DFT results

formula, system, theory, remark, result
bare W(110) slab, "surface W atom (bonded to H and 10 W, and to 2 C and Ru of the adsorbate; 0.3 Å above the adsorbate-free surface's top heavy atom) beside intact adsorbed RuCpEt(CO)2, adsorbed at an areal density of 0.88/nm²", RPBE ΔSCF on r2SCAN+rVV10 geometries, "its lab check passed, but had no case like this", "E_B(W 4f7/2) (E_F = 0, calibrated to one experimental line) 31.67 eV; W 4f7/2 core-level shift with respect to the substrate line 0.28 eV"
hydroxylated (-111) surface of monoclinic ZrO2 with 4.5 bridging OH groups per nm², "W atom (bonded to 6 F, and to 2 O of the surface) of intact adsorbed WF6, adsorbed at an areal density of 0.75/nm²", r2SCAN ΔSCF on r2SCAN+rVV10 geometries, "its lab check passed, but had no case like this; its calibration, in a metal, may not carry over; a bond of the surface opens; less sure, as electrons probably drifted into a level that the hole pulls down; functionals disagree widely; less sure for a transition metal in a compound", "W 4f7/2 core-level binding energy (CLBE, from the surface's pre-adsorption vacuum level, aligned to one measured peak) 42.01 eV"
bare Ir(111) slab, "W atom (bonded to O and 4 Cl, and to 2 Ir of the surface) of intact adsorbed WOCl4, adsorbed at an areal density of 0.98/nm²", r2SCAN ΔSCF on r2SCAN+rVV10 geometries, "its lab check passed, but had no case like this; partly dissociated, with a bond stretched by over 18%; its calibration, in a metal, may not carry over; at best metastable, as a reacted form is lower; less sure for a transition metal in a compound", "E_B(W 4f7/2) (E_F = 0, calibrated to one experimental line) 33.02 eV"
clean GaN(10-10) surface, "W atom (bonded to 6 C, and to Ga of the surface) of intact adsorbed W(CO)6, adsorbed at an areal density of 1.01/nm²", PBEsol ΔSCF on r2SCAN+rVV10 geometries, "its lab check passed, but had no case like this; its calibration, in a metal, may not carry over; at best metastable, as a reacted form is lower; less sure for a transition metal in a compound", "W 4f7/2 core-level binding energy (CLBE, from the surface's pre-adsorption vacuum level, aligned to one measured peak) 37.12 eV"
"bare Si(100), with buckled dimers (p(2×2))", "W atom (in Cl3W; bonded to 3 Cl, and to 4 Si of the surface) of reacted WCl5 (split into Cl3W (on Si) and 2 × Cl (on Si)), coverage 0.85 per nm²", PBEsol ΔSCF on r2SCAN+rVV10 geometries, "its lab check passed, but had no case like this; its calibration, in a metal, may not carry over; other products may be lower; less sure, as electrons probably drifted into a level that the hole pulls down; about the mean of a spin-split line; less sure for a transition metal in a compound", "W 4f7/2 core-level binding energy (CLBE, from the surface's pre-adsorption vacuum level, aligned to one measured peak) 37.20 eV"